{"formula": "O8 Ta1 Ti3", "sg": "Immm", "xc": "DFT-r2SCAN", "magnetic moment [μB per atom]": 0.08}
{"formula": "Au1 Ni3", "sg": "Pm-3m", "xc": "LAK", "magnetic moment [μB per atom]": 0.60, "measured": "Ni0.75Au0.25 (alloy, Fm-3m): saturation moment per atom 0.32 μB (quenched solid solution, from saturation magnetisation extrapolated to 0 K)"}